Simulation summary

The F_O defect in alpha-BeO (+1 charge state, 1 × 10²⁰ defects per cm³, excluding scattering by free carriers, isotropic average) was studied in PBEsol (partly with r2SCAN force constants) + T-matrix and Boltzmann transport (remark: the same calculation in r2SCAN missed its lab check on dopants that give free carriers; the defect's scattering is probably a little low), where its 300 K lattice thermal conductivity with phonon MFPs boundary-limited to 20 nm equals 48.4 W m-1 K-1, its 300 K lattice thermal conductivity with phonon MFPs boundary-limited to 100 nm equals 115 W m-1 K-1 and its 300 K lattice thermal conductivity with phonon MFPs boundary-limited to 1000 nm equals 197 W m-1 K-1.